{"compound": "GeSb2Se2Te2", "space_group": "R-3m", "system": "+2% biaxial strain parallel to (10-10), zero out-of-plane strain", "method": "r²SCAN", "frequency of the lowest Γ-point optical mode (negative values denote imaginary frequencies) [cm^-1]": -69.58}
{"compound": "ScCdPd4", "space_group": "F-43m", "system": "on the lattice of ScCdNi4", "method": "MACE-MPA-0 (machine-learned potential)", "frequency of the lowest Γ-point optical mode (negative values denote imaginary frequencies) [cm^-1]": -105.0}
{"compound": "aluminum monotelluride", "space_group": "Fm-3m", "system": "+0.75% strain applied along the [001] axis", "method": "vdW-DF-C09", "frequency of the lowest Γ-point optical mode (negative values denote imaginary frequencies) [cm^-1]": 133.8}
{"compound": "Ti2GeAsTe2", "space_group": "P-4m2", "method": "HSE06+D3(BJ)", "frequency of the lowest Γ-point optical mode (negative values denote imaginary frequencies) [cm^-1]": 85.03}
{"compound": "SnGe5Pb2", "space_group": "Cmm2", "method": "PET-OMAD-S (machine-learned potential)", "frequency of the lowest Γ-point optical mode (negative values denote imaginary frequencies) [cm^-1]": 26.28}
{"compound": "Sc2TiN3", "space_group": "I4/mmm", "method": "SevenNet-l3i5 (machine-learned potential)", "frequency of the lowest Γ-point optical mode (negative values denote imaginary frequencies) [cm^-1]": 195.2}
{"compound": "intermetallic WAl", "space_group": "Fd-3m", "method": "HSE06", "frequency of the lowest Γ-point optical mode (negative values denote imaginary frequencies) [cm^-1]": 151.7}
{"compound": "intermetallic MnRh2Al3", "space_group": "P4/mmm", "system": "(110) plane strained biaxially by +1%", "method": "HSE06", "frequency of the lowest Γ-point optical mode (negative values denote imaginary frequencies) [cm^-1]": 104.3}
{"compound": "potassium platinum telluride K2PtTe2", "space_group": "Cmc2_1", "method": "r²SCAN", "frequency of the lowest Γ-point optical mode (negative values denote imaginary frequencies) [cm^-1]": 12.54, "relative permittivity εr (electronic contribution, averaged over directions)": 6.192, "directionally averaged long-wavelength refractive index": 2.488}
{"compound": "Mg3Hf2TiIr3Ga3", "space_group": "Imm2", "system": "+3.6% biaxial strain in the (001) plane, other dimensions held", "method": "r²SCAN", "frequency of the lowest Γ-point optical mode (negative values denote imaginary frequencies) [cm^-1]": 52.35}
{"compound": "intermetallic Ta10MoW", "space_group": "C2/m", "system": "(001) plane strained biaxially by +1.5%", "method": "r²SCAN", "frequency of the lowest Γ-point optical mode (negative values denote imaginary frequencies) [cm^-1]": 61.89}
{"compound": "Ti2TaMo3", "space_group": "Cmmm", "system": "-1% uniaxial strain along [100]", "method": "EAM (force field)", "frequency of the lowest Γ-point optical mode (negative values denote imaginary frequencies) [cm^-1]": 95.57}